DFT results

When Zr2Co3Si5 (C2/c) is calculated with r2SCAN, the length of lattice vector a is 11.97 Å, the lattice parameter b is 9.331 Å and the c-axis lattice parameter is 5.465 Å.
We ran HSE06 on La4SnAsS2 (P2/m) and found that its average DOS within approximately ±0.4 eV of the Fermi level is 0.264 states/eV per atom.
When the (100) surface of Cu8Sn (I4/mmm) (7.8 Å film) is calculated with r2SCAN, the vacuum work function is 4.47 eV.
We ran r2SCAN+D3(BJ)-ATM on tetragonal Al<sub>2</sub>GaBN<sub>4</sub> (No. 82) and found that its computed energy gap is 3.68 eV.
When Zn<sub>Ir</sub><sup>0</sup> in rhombohedral Zn<sub>2</sub>IrMgO<sub>6</sub> (No. 146) (40-atom supercell) is calculated with HISS+SOC, the average DOS within approximately ±0.4 eV of the Fermi level is 0.193 states/eV per atom.
When trigonal AlCu<sub>3</sub> (No. 156) is calculated with HISS, the computed energy gap is 0.00 eV.
When trigonal Zn<sub>5</sub>MgSe<sub>4</sub>Te<sub>2</sub> (No. 157) is calculated with r2SCAN, the V/N is 25.3 Å^3/atom.
We ran HISS on W<sub>Zr</sub> in monoclinic NiTi<sub>2</sub>ZrSi<sub>4</sub> (No. 6) (1 of 4 replaced) (remark: doubtful: the average over energy may be far from the value at the Fermi level itself, and can even change the other way) and found that its average DOS within approximately ±0.4 eV of the Fermi level is 0.362 states/eV per atom.
When hexagonal CdMn<sub>3</sub>Ge<sub>2</sub> (No. 191) is calculated with r2SCAN, the total magnetic moment per atom is 1.52 μB/atom.
We ran HISS on Ba2MgS2I2 (I4/mmm) and found that its computed energy gap is 3.69 eV.
When the (100) surface of IrCu3 (P4/nmm) (6.7 Å film) is calculated with SG4, the vacuum work function is 4.58 eV.
When the (11-20) facet of trigonal CaSrSi<sub>4</sub> (No. 164) (5.9-Å-thick slab) is calculated with HSE06, the computed energy gap is 0.00 eV.
We ran HSE06 on the (10-10) facet of trigonal Ni<sub>5</sub>Pd (No. 164) (4.4-Å-thick slab) (remark: doubtful: the cells may be in different spin or electronic states, so their differences needn't come from the stated change) and found that its total magnetic moment per atom is 0.82 μB/atom.
When v<sub>La</sub><sup>0</sup> in tetragonal Zn<sub>2</sub>Au<sub>2</sub>La (No. 139) (vs. pure elements, 25 atoms/cell) is calculated with PET-OMAD-S (machine-learned potential), the defect formation enthalpy ΔH<sub>f</sub> is 3.22 eV.
We ran r2SCAN on H<sub>i</sub><sup>0</sup> in tetragonal RhCa<sub>2</sub>N<sub>2</sub> (No. 139) (25-atom supercell) and found that its average DOS within approximately ±0.4 eV of the Fermi level is 0.630 states/eV per atom.
When the (110) facet of orthorhombic Ni<sub>3</sub>Y<sub>2</sub> (No. 64) (8.8-Å-thick slab) is calculated with PBEsol, the average DOS within approximately ±0.2 eV of the Fermi level is 0.820 states/eV per atom.
When Pt substituting for Ir (9-fold site) in Ir5Sn7 (I4mm) (1 in 15) is calculated with rev-vdW-DF2 (remark: doubtful: it includes the strain energy of another functional's geometry), the substitution energy is -0.34 eV.
We ran PBEsol on N<sub>O</sub> in tetragonal NiTeO (No. 129) (x_N = 25%) and found that its average DOS within approximately ±0.4 eV of the Fermi level is 0.670 states/eV per atom.
When orthorhombic GaIn<sub>3</sub>Pt<sub>4</sub> (No. 69) is calculated with r2SCAN, the c-axis lattice parameter is 13.44 Å, the density is 14.56 g/cc, the mean distance to the closest neighbouring atom is 2.774 Å and the mean nearest-neighbour (NN) distance of indium for a coordination number of 12 is 2.950 Å.
When v<sub>Ni</sub><sup>0</sup> in monoclinic Al<sub>9</sub>Ni<sub>2</sub> (No. 14) (Al-rich limit, 44-atom supercell) is calculated with SG4 (remark: doubtful: it includes the strain energy of another functional's geometry), the defect formation enthalpy ΔH<sub>f</sub> is 0.63 eV.
We ran HSE06 on the (010) facet of monoclinic RhSc<sub>2</sub>GeSi (No. 12) (8.0-Å-thick slab) and found that its computed energy gap is 0.00 eV.
When tetragonal GaIn<sub>4</sub>Pt (No. 123) is calculated with PBEsol, the computed energy gap is 0.00 eV.
We ran TPSSh on trigonal Al<sub>2</sub>InSc<sub>3</sub>N<sub>6</sub> (No. 164) and found that its computed largest eigenvalue gap in the neighborhood of the Fermi level is 1.883 eV and its computed E<sub>LUMO</sub> − E<sub>HOMO</sub> is 1.883 eV.
We ran r2SCAN+SOC on the (0001) surface of V4Mo3 (R-3m) (12.4 Å film) and found that its E<sub>surf</sub> is 3.16 J/m^2.